DFT results

Compound, Symmetry, Functional, V/N [A^3/atom]
PdAl5, "I4/mcm, no. 140", GGA-PBEsol, 16.7
Li2MgZrSe4, P2/m, r²SCAN, 20.7
Sr4N2BrI, "R-3m, no. 166", HSE, 25.8
BaCa3O4, "P63/mmc, no. 194", GGA-PBEsol, 15.5
CsNa2BiBr6, "R3, no. 146", r²SCAN+D3(BJ)-ATM, 34.6
CaP, P-62m, GGA-PBEsol, 23.3
Sc2GaP, "Cmcm, no. 63", r²SCAN, 19.5
LaY2Ga, P4/mmm, LDA, 26.1
BaCaLi2Zn2, "P-3m1, no. 164", PET-MAD-S 1.6 (machine-learned potential), 27.0
ZrSn2Ga, "I4/mmm, no. 139", OFR2, 21.1
Cd3Ga3As3SeS2, "Cm, no. 8", GGA-PBEsol, 24.1
MgNi2P2, "I4/mmm, no. 139", PET-OMat-S (machine-learned potential), 13.4
Pt3Pd6Tl2Cd, "C2/m, no. 12", GGA-PBEsol, 16.0
MgNi2Al, "P63/mmc, no. 194", MS-B86bl, 13.9
TaAlB, "Cmcm, no. 63", r²SCAN, 12.4
CdPbTeO6, "P312, no. 149", r²SCAN0, 13.2